{"formula": "[VOF3(H2O)2] species in an aqueous medium", "case": "octahedral, S = 0", "xc": "ωB97M-V/SMD//B3LYP-D4 with 12 explicit outer waters", "total IAO charge of the explicit outer hydration shell [e]": 0.24}